DFT results

crystal & space group & system & lab value & method & remark & result \\
\hline
Ga$_2$Al$_2$GeO$_8$ & Cm & under uniaxial strain of -2% in the [001] direction & - & DFT-PBEsol & - & a-axis length 11.96 Å; unit cell dimension b 2.980 Å; lattice parameter c 9.111 Å; volumetric mass density 4.848 g cm⁻³; mean nearest-neighbour distance 1.825 Å; min. O–1NN distance 1.765 Å \\
Ga$_3$AsSb$_2$ & Imm2 & - & - & PBE0 & - & calculated band-gap energy 1.34 eV \\
NaNO2 & Imm2 & -2.4% biaxial strain in the (100) plane & unstrained NaNO2 (Imm2): optical gap = 3.14 eV (293 K) & PBE0@PBE & - & calculated band-gap energy 5.22 eV \\
Zn$_4$S$_2$SeTe & P3m1 & under uniaxial strain of +1.5% in the [0001] direction & - & PET-OMat-S (machine-learned potential) & - & strain energy 1.530 meV/atom; longitudinal stress in uniaxial tension (+) or compression (−) 1.421 GPa \\
SiC & P-6m2 & - & - & DFT-r2SCAN & doubtful: it includes the strain energy of another functional's geometry & energy relative to the P63mc phase 1480 meV/atom \\
Fe$_3$CoB$_2$ & Fmm2 & - & - & DFT (LDA) & - & DOS near E$_F$ (about ±0.2 eV) 0.787 states/eV per atom; spin polarization P close to the Fermi level -1.33 %; largest atomic spin magnetic moment 1.604 μ_B \\
Na$_2$Bi$_2$S$_3$Te & Cm & - & - & PBE0@PBE & - & calculated minimum direct band gap 2.552 eV \\
La2S2Te & P-3m1 & - & - & DFT-r2SCAN & - & minimum optical phonon frequency ω$_{min}$ at the Γ point (imaginary modes negative) 76.92 1/cm \\